{"formula": "2H-AgCoO₂", "xc": "r2SCAN+rVV10", "modulus of elasticity in shear [GPa]": 58, "modulus of elasticity [GPa]": 158}
{"formula": "Si₃Ti₄V", "sg": "P3̄1m", "xc": "r2SCAN meta-GGA", "modulus of elasticity in shear [GPa]": 101, "modulus of elasticity [GPa]": 250}
{"formula": "CaFe₄Mn₄O₂₄Sr₇", "sg": "R3m", "xc": "r2SCAN+U", "modulus of elasticity in shear [GPa]": 102, "modulus of elasticity [GPa]": 252}
{"formula": "Ca₄IrO₆", "sg": "R3̄c", "xc": "r2SCAN+rVV10", "modulus of elasticity in shear [GPa]": 50, "modulus of elasticity [GPa]": 131}
{"formula": "B₂Co₂Sc", "sg": "I4/mmm", "xc": "r2SCAN meta-GGA", "modulus of elasticity in shear [GPa]": 139, "modulus of elasticity [GPa]": 334}
{"formula": "Ba3Pt2Zn2As4", "sg": "P-3m1", "xc": "r2SCAN meta-GGA", "modulus of elasticity in shear [GPa]": 32, "modulus of elasticity [GPa]": 84}
{"formula": "Ca₃IrO₆", "sg": "R3̄", "xc": "r2SCAN meta-GGA", "modulus of elasticity in shear [GPa]": 48, "modulus of elasticity [GPa]": 125}
{"formula": "Ba₂Cu₂S₃", "sg": "C2/m", "xc": "r2SCAN+rVV10", "modulus of elasticity in shear [GPa]": 18, "modulus of elasticity [GPa]": 48}
{"formula": "Al₂O₆Sr₃", "sg": "I4/mmm", "xc": "r2SCAN+rVV10", "modulus of elasticity in shear [GPa]": 78, "modulus of elasticity [GPa]": 196}
{"formula": "Si₆TaW₂", "sg": "C222", "xc": "r2SCAN meta-GGA", "modulus of elasticity in shear [GPa]": 169, "modulus of elasticity [GPa]": 404}
{"formula": "CaYO2(O2)", "sg": "Cm", "xc": "r2SCAN meta-GGA", "modulus of elasticity in shear [GPa]": 24, "modulus of elasticity [GPa]": 67}
{"formula": "mullite-type Mn₂O₅Y", "xc": "r2SCAN+U", "modulus of elasticity in shear [GPa]": 90, "modulus of elasticity [GPa]": 231}
{"formula": "N₂Ti₃", "sg": "R3̄c", "xc": "r2SCAN+rVV10", "modulus of elasticity in shear [GPa]": 147, "modulus of elasticity [GPa]": 367}
{"formula": "Co₂Ge₇Sm₃", "sg": "Cmmm", "xc": "r2SCAN meta-GGA", "modulus of elasticity in shear [GPa]": 54, "modulus of elasticity [GPa]": 138}
{"formula": "GaAlO3", "sg": "Pna21", "xc": "r2SCAN meta-GGA", "modulus of elasticity in shear [GPa]": 91, "modulus of elasticity [GPa]": 240}
{"formula": "LaFe3(BO3)4", "sg": "R32", "xc": "r2SCAN+U", "modulus of elasticity in shear [GPa]": 54, "modulus of elasticity [GPa]": 147}